When RbBeNbO₄ in P6₃ is calculated with r²SCAN, the magnetic moment per atom is 0.00 Bohr magnetons per atom.
When CsCdBrCl₂ in P4/mmm is calculated with r2SCAN+rVV10, the magnetic moment per atom is 0.00 Bohr magnetons per atom.
We ran r²SCAN on Mg₄Co₅Si₃ in Amm2 and found that its theoretical density is 4.98 g/cm3, its E_hull (compound itself excluded from the hull) is 27 meV atom⁻¹, its energy of cohesion is 3.94 eV atom⁻¹ and its electronic density of states at the Fermi level N(EF) is 0.43 per eV per atom.
When NaCl-type tin monosulfide is calculated with HSEsol, the formation energy from the elements is -0.38 eV atom⁻¹. In experiments on SnS (Pnma), the formation enthalpy is -100 kJ/mol (298 K).